Calculated properties

compound & system & functional & result \\
\hline
protonolysis reaction Ta(OH)2F3(g) + H2O(g) → Ta(OH)3F2(g) + HF(g) & - & ωB97X-D3(BJ) & new Ta–O bond length in the first product 1.91 Å; BO_Mayer(Ta–O) of the new bond in product 1 1.15; q_Hirshfeld(Ta) in product 1 0.92 e; newly formed H–F bond distance in product 2 0.93 Å; Mayer's bond order for the new hydrogen-fluorine bond in the second-listed product 0.97 \\
the second intermediate in the aqueous cleavage of the Ta-O bond of TaO(OH)2-OTaO(OH)2 (a cluster model of Ta2O5) by F⁻ & 6 further explicit waters, etchant at 1 mol/L, a path on which the metal first binds the new group; at this point: with the bond whole and a new group other than water on the metal & B3LYP-D4/C-PCM & tantalum–oxygen separation along the bond to the leaving group 2.279 Å; interatomic distance between Ta and F in the new bond 2.016 Å; angle of the new bond relative to the bond to the leaving group 81 deg \\
aqueous Ta–O cleavage intermediate of TaO(OH)2-OTaO(OH)2 (cluster model for Ta2O5) with HF as the attacking reagent & no further explicit waters, etchant at 1 mol/L, a path on which the metal first binds the new group; at this point: with the bond whole and a new group other than water on the metal & B3LYP-D4/C-PCM & tantalum–oxygen separation along the bond to the leaving group 1.939 Å; interatomic distance between Ta and F in the new bond 1.950 Å; angle of the new bond relative to the bond to the leaving group 177 deg \\